{"compound": "HfZrO₄", "space_group": "Pc", "system": "Rh atom occupying a Hf lattice site, polar orthorhombic phase, Hf and Zr in alternate (001) planes, charge +1, spin 1, about C1 symmetry, nucleus: Zr with 7 O at 2.06 to 2.28 Å, 3.64 Å from the atom with the most spin", "method": "HSE06", "net spin on the atom (in its Voronoi cell) [electrons]": 0.005, "net s spin on the atom (in its PAW sphere) [electrons]": 0.002, "net p spin on the atom (in its PAW sphere) [electrons]": 0.001, "net d spin on the atom (in its PAW sphere) [electrons]": 0.003}
{"compound": "θ-Al₂O₃", "space_group": "C2/m", "system": "vacancy-N pair (V_{Al}–N_{O}), charge -2, spin 1, on the Al site with 4 O at a mean 1.77 Å and the O site with 3 Al at a mean 1.83 Å, about Cs symmetry, nucleus: O with 4 Al at 1.81 to 2.09 Å, 2.44 Å from the atom with the most spin", "method": "r²SCAN on HSE06 geometries", "quadrupole coupling eQVzz/h of ¹⁷O [MHz]": -1.44, "net spin on the atom (in its Voronoi cell) [electrons]": 0.077}
{"compound": "amorphous InZnO_x (In/Zn = 1/2)", "system": "Zn atom (bonded to 4 O; 2.81 Å from the defect) at an O vacancy holding one H (charge -1; as H on metal; the missing O was bonded to 3 Zn; nearest metals Zn at 1.7 Å, Zn at 1.7 Å, Zn at 2.8 Å, Zn at 3.1 Å and In at 3.1 Å)", "method": "r2SCAN", "remark": "not checked against measurements; a learned potential made the glass; it may ionize in a larger cell; metals trap two of the electrons, and in HSE06 such forms are almost never as stable as charge +1; includes a lasting rearrangement of the glass; without the cell's charged background, about 0.2 eV higher per unit of positive charge; with the core hole its sign may differ", "initial-state Zn 1s binding-energy shift (relative to its element's mean in the defect-free film) [eV]": 0.40, "initial-state Zn 1s binding-energy shift (relative to the same atom without the defect) [eV]": 0.31}
{"compound": "gaseous BCl3(OH2)", "system": "name: aquatrichloroboron", "method": "binary-encounter-Bethe (BEB) theory on G0W0 levels//ωB97X-D3(BJ)", "remark": "not checked against measurements", "electron-impact ionization rate coefficient (Maxwellian electrons, kT = 2 eV) [m³/s]": 2.8e-16, "electron-impact ionization rate coefficient (Maxwellian electrons, kT = 3 eV) [m³/s]": 2.7e-15, "electron-impact ionization rate coefficient (Maxwellian electrons, kT = 5 eV) [m³/s]": 1.9e-14, "electron-impact ionization rate coefficient (Maxwellian electrons, kT = 10 eV) [m³/s]": 1e-13}
{"compound": "SnS-type monolayer of SnSiTe₂ (Si and Te above, Sn and Te below)", "system": "uniform polarization reversal at fixed lattice, s is the path length over all atoms", "method": "r²SCAN+rVV10", "remark": "not checked against measurements", "energy relative to the start at s = 0.88 Å [meV per 4-atom cell]": 99.7, "energy relative to the start at s = 1.04 Å [meV per 4-atom cell]": 24.6, "energy relative to the start at s = 1.16 Å [meV per 4-atom cell]": 0.0}
{"compound": "tetragonal MoSi₂", "space_group": "I4/mmm", "system": "vacancy-assisted Ir migration, on Mo's site, paired with a vacancy of Mo", "method": "r2SCAN", "remark": "not checked against measurements; may not be converged with the cell's size", "solute-vacancy binding energy (positive if they attract) [eV]": 0.33}
{"compound": "tetragonal TiAlN₂", "space_group": "I4₁/amd", "system": "one Br atom captured by the Al monovacancy", "method": "r2SCAN", "remark": "not checked against measurements; the small cell strains the interstitial, raising its energy; the lone vacancy reconstructs, with one Ti atom moved from its own site to a site of Al", "log10 of the vacancies per host atom needed to trap half of the Br (100 °C)": -28.7, "log10 of the vacancies per host atom needed to trap half of the Br (400 °C)": -15.8, "log10 of the vacancies per host atom needed to trap half of the Br (800 °C)": -9.8}
{"compound": "gaseous SiH3F", "system": "name: fluorosilane", "method": "G0W0@ωB97X-D3(BJ)//ωB97X-D3(BJ)", "remark": "not checked against measurements", "binding energy of occupied level 5 (counted from the highest, with levels of like energy grouped) [eV]": 37.3}
{"compound": "β-Ga₂O₃", "system": "vacancy-S pair (V_{O}–S_{O}), on the O site with 3 Ga neighbours at a mean 1.91 Å and the O site with 3 Ga neighbours at a mean 1.91 Å, net spin 1 μB at charge +1 and 0 μB at charge 0, in a metastable form at charge 0", "method": "r2SCAN", "remark": "one charge is never the lowest (negative U); such values missed their lab check", "relaxation energy (charge +1, from the geometry of charge 0) [eV]": 1.45, "Huang Rhys factor (charge +1, from the geometry of charge 0)": 54, "effective phonon energy (charge +1, along the +1/0 configuration coordinate) [meV]": 23, "relaxation energy (charge 0, from the geometry of charge +1) [eV]": 1.08, "Huang Rhys factor (charge 0, from the geometry of charge +1)": 39, "effective phonon energy (charge 0, along the +1/0 configuration coordinate) [meV]": 22}
{"compound": "reaction [Co(H₂O)₆]³⁺ + C₃H₄N₂ ⇌ [Co(C₃H₄N₂)(H₂O)₅]³⁺ + H₂O in aqueous solution", "system": "ligand, in any protonation state: imidazole", "method": "r²SCAN-D4/SMD//B3LYP-D4 with no outer waters", "remark": "the same calculation in ωB97M-V/SMD missed its lab check; the method's mean absolute error on like measurements is 10.1 log units; a species may have a lower form", "log10 of the binding constant at 25 °C": 10.5}
{"compound": "reaction CH₃OH* → CH₂OH* + H* on Ru(10-15) precovered with 1.2 DMBD per nm²", "system": "1.69 nm² cell, dmbd: 2,3-dimethylbutadiene", "method": "r²SCAN+rVV10//rev-vdW-DF2", "remark": "the same calculation in rev-vdW-DF2 missed its lab check on clean surfaces' barriers; any barrier to entering the layer is left out", "energy of the transition state relative to the gas-phase reactant [eV]": -0.78}
{"compound": "amorphous Ga-Zn oxide (Ga:Zn = 1:1)", "system": "O atom (bonded to 3 Ga and 1 Zn; to 3 Ga without the defect; 3.98 Å from the defect) at an O vacancy (charge +2; the missing O was bonded to 4 Zn; nearest metals Zn at 2.3 Å, Zn at 2.5 Å, Zn at 2.7 Å, Zn at 2.7 Å and Ga at 3.3 Å)", "method": "LAK on r²SCAN geometries", "remark": "such values missed their lab check; a learned potential made the glass", "quadrupole coupling C_Q of ¹⁷O [MHz]": 3.22}
{"compound": "aqueous conversion of [Sn(NH2OH)(H2O)4]²⁺ (roughly square pyramidal, singlet, ligand bound by 1 O on N, protonated at amine N) to [Sn(NH2OH)(H2O)5]²⁺ (pentagonal pyramidal, singlet, ligand bound by 1 O on N, protonated at amine N)", "system": "balanced by liquid water; ligand, in any protonation state: hydroxylamine", "method": "ωB97M-V/SMD//B3LYP-D4 with no outer waters", "remark": "not checked against measurements", "standard Gibbs energy change at 25 °C [kJ/mol]": 6.3}
{"compound": "SiO₂/GaN(1-100) stack", "system": "Si atom (bonded to 1 H at 1.44 Å and 3 O at 1.58 to 1.63 Å; bonded to the added H; 1.9 Å into the amorphous SiO2 from the interface) at an N vacancy with added 2 H (charge +1; 0.3 Å into the amorphous SiO2 from the interface) in a stack", "method": "HSE06", "remark": "one small model of the interface; atoms move off their sites; a lower structure may be missing", "intrinsic-atomic-orbital (IAO) charge of Si (ground state) [e]": 1.61}
{"compound": "2H-WSe₂", "space_group": "P6₃/mmc", "system": "O-Cl pair (O_{Se}–Cl_{Se}), 2H polytype, at the measured lattice, charge +1, C3v symmetry", "method": "PBEsol", "mean distance from O to 3 W neighbours (for the defect's O) [Å]": 2.057, "mean distance from Cl to 3 W neighbours (for the defect's Cl) [Å]": 2.475}
{"compound": "diffusion of the pair of substitutional Cu and a vacancy on Ni sites in bulk NiAl", "method": "r2SCAN", "remark": "this method missed its lab check", "migration barrier [eV]": 2.82}
{"compound": "trigonal Ni₂Al₃", "space_group": "P-3m1", "system": "D513 structure, in tension along [2-1-10], other stresses relaxed", "method": "r2SCAN", "true tensile stress (at 1% tensile strain) [GPa]": 2.34, "true tensile stress (at 2.5% tensile strain) [GPa]": 5.73, "true tensile stress (at 5% tensile strain) [GPa]": 11.0, "true tensile stress (at 7.5% tensile strain) [GPa]": 15.6, "true tensile stress (at 10% tensile strain) [GPa]": 19.4, "true tensile stress (at 12.5% tensile strain) [GPa]": 22.4}
{"compound": "atomically adsorbed hydrogen on Cl-covered NiSi₂(111) (Si-terminated, initial Cl coverage 8.7 per nm²)", "system": "1.15 nm² cell", "method": "rev-vdW-DF2", "remark": "the surface itself rearranges", "shortest bond from adsorbate H to surface Si [Å]": 1.62, "shortest bond from adsorbate H to surface Ni [Å]": 1.66}
{"compound": "decomposition of SiH₂I₂* to SiHI₂* + H* on Ru/Si-terminated RuSi(110) in the CsCl structure type, preloaded with 7.2 Cl/nm²", "system": "0.97 nm² cell", "method": "rev-vdW-DF2", "remark": "the surface itself rearranges; the layer rearranges into a higher form than its reference, and a lower one may exist", "Si-H distance in the transition state (breaking bond) [Å]": 3.57, "magnitude of the transition state's imaginary frequency (rigid slab) [cm-1]": 372, "net Bader charge on the adsorbate in the transition state [e]": -0.09, "zero-point correction to the forward barrier [eV]": -0.09}
{"compound": "the gas-phase protolysis MoO(OH)Cl3 + H2O → MoO(OH)2Cl2 + HCl", "method": "ωB97X-D3(BJ)", "Mo-O distance (new bond in the first product) [Å]": 1.85, "Mo-O Mayer bond order (new bond in the first product)": 1.11, "Hirshfeld charge on the Mo in the first product [e]": 0.92, "H-Cl distance (new bond in the second product) [Å]": 1.28, "H-Cl Mayer bond order (new bond in the second product)": 0.99}
{"compound": "hexagonal MoP", "space_group": "P-6m2", "system": "Mn atom occupying a Mo lattice site", "method": "r2SCAN", "Bader charge of Mn [e]": 0.83, "magnetic moment of Mn [μB]": 2.87, "relaxation volume [Å³]": -1.1, "shortest Mn-P distance [Å]": 2.43}
{"compound": "2×1 reconstructed (001) surface of 3C-SiC covered with H", "system": "reaction AlCH3(g) + H* → AlH(CH3)* (insertion in a surface bond) at a surface Si atom, 1.52 nm² cell", "method": "RPBE//r²SCAN+rVV10", "remark": "not checked against measurements", "activation barrier (from the adsorbed state) [eV]": 0.70, "transition-state energy (relative to the separated reactants) [eV]": 0.72, "reverse barrier [eV]": 1.85}
{"compound": "diffusion of subsurface O toward the Al/Ir-terminated IrAl(110) surface", "system": "the most weakly bound atom of an adsorbed layer of 5.9 O atoms/nm² (3 per cell), with the others left on the surface, from its most stable site up to 2.15 Å deep to that on the surface", "method": "BEEF-vdW on rescaled rev-vdW-DF2 geometries", "remark": "not checked against measurements; metastable, as a structure with another adatom moved lies lower; the saddle leads to a state with another adatom moved", "overall barrier (without zero-point energy) [eV]": 0.04}
{"compound": "BAs (F-43m) at 6.25% Si occupancy of the As site (2.3×10²¹ Si atoms per cm³)", "system": "periodic array of neutral dopants, at the undoped r2SCAN lattice, no spin-orbit coupling", "method": "TASK on r²SCAN geometries", "remark": "not checked against measurements", "number of free holes per dopant": 1}
{"compound": "clean Pt(111) surface", "system": "surface Pt atom (bonded to 9 Pt, and to 2 C of the adsorbate; 0.1 Å above the adsorbate-free surface's top heavy atom; one of 2 alike) beside intact adsorbed pyridine, coverage 0.94 per nm²", "method": "r²SCAN ΔSCF on r²SCAN+rVV10 geometries", "remark": "its lab check passed, but had no case like this", "core-level Pt 4f7/2 binding energy (from the Fermi level, calibrated to one measured line) [eV]": 71.62, "core-level Pt 4f7/2 binding-energy shift (relative to the substrate's own line) [eV]": 0.55, "initial-state part of the Pt 4f7/2 shift (relative to the substrate's own line) [eV]": 0.22, "final-state (screening) part of the Pt 4f7/2 shift (relative to the substrate's own line) [eV]": 0.33}
{"compound": "a single Al adatom at an A step (with a square microfacet), with Zn in every second site of its edge, of Al(111)", "method": "transition-state theory on RPBE with r²SCAN+rVV10's prefactor", "remark": "the same calculation in r2SCAN+rVV10 missed its lab check on barriers; the adatom is metastable, as it's lower once it enters or rearranges the surface; the added element's arrangement is assumed; only a scale, as the barrier is under 3 kT", "rate per path of hopping on the terrace (25 °C) [s⁻¹]": 6e+11, "rate per path of hopping on the terrace (100 °C) [s⁻¹]": 8.3e+11, "rate per path of hopping on the terrace (250 °C) [s⁻¹]": 1.2e+12, "rate per path of hopping on the terrace (400 °C) [s⁻¹]": 1.4e+12}
{"compound": "Al2O3 on 4H-SiC(0001)", "system": "O atom (bonded to 4 Al at 1.88 to 2.02 Å; 4.5 Å from the defect's centre; 2.8 Å into the amorphous Al2O3 from the interface at the Si face (0001) of 4H-SiC) at interstitial H (charge +1; 1.2 Å into the amorphous Al2O3 from the interface at the Si face (0001) of 4H-SiC) in a stack", "method": "HSE06", "remark": "one small model of the interface", "intrinsic-atomic-orbital (IAO) charge of O (ground state) [e]": -0.85}
{"compound": "ZrB2", "space_group": "P6/mmm", "system": "dissolved Ta, rich limits set by the pure elements or spontaneous vacancies, ignoring other compounds", "method": "optB86b-vdW on r²SCAN geometries", "remark": "the same calculation in r2SCAN missed its lab check; may not be converged with the cell's size; this route is in doubt", "equilibrium activation energy of diffusion by Zr vacancies, from its most stable site (Zr-rich) [eV]": 11.90, "equilibrium activation energy of diffusion by Zr vacancies, from its most stable site (B-rich) [eV]": 8.74}
{"compound": "Mo2C", "space_group": "Pbcn", "system": "Zn on Mo's site, rich limits set by the pure elements or spontaneous vacancies, ignoring other compounds", "method": "PBEsol on r²SCAN geometries", "remark": "not checked against measurements", "solution energy (Mo-rich, Zn from bulk Zn) [eV]": 1.73, "solution energy (C-rich, Zn from bulk Zn) [eV]": 1.43}
{"compound": "reaction AlH(N(CH3)2)* → Al(N(CH3)2)* + H* on Al/Cu-terminated η2-CuAl(001) (axes b < c < a)", "method": "harmonic transition-state theory on rev-vdW-DF2", "remark": "this method missed its lab check on barriers", "log10 of the forward rate constant in s⁻¹ (200 °C)": 5.2, "log10 of the forward rate constant in s⁻¹ (300 °C)": 6.6, "log10 of the forward rate constant in s⁻¹ (400 °C)": 7.6, "log10 of the backward rate constant in s⁻¹ (300 °C, per site at unit coverages)": 8.8}
{"compound": "monoclinic ZrO₂", "system": "Si-N pair (Si_{Zr}–N_{O}), charge +2, spin 1/2, on the O site with 3 Zr at a mean 2.09 Å, about C1 symmetry, nucleus: Zr with 6 O at 2.05 to 2.28 Å and 1 N at 2.24 Å, 2.24 Å from the atom with the most spin", "method": "HSE06", "remark": "the isotropic part is numerically unsure by about 3 MHz; the isotropic part lacks core polarization", "isotropic ⁹¹Zr hyperfine coupling a [MHz]": 6.39}
{"compound": "polar o-HfO₂ co-doped on the cation sublattice with Si (6.25%) and Sn (6.25%)", "system": "stress-free, one quasi-random Hf28Si2Sn2O64 cell, single domain, axis 1 the long one and 3 along the polarization as counted from fluorite", "method": "LDA", "remark": "not checked against measurements; the polar phase is strongly distorted", "elastic constant C44 [GPa]": 80, "elastic constant C55 [GPa]": 35, "elastic constant C66 [GPa]": 92}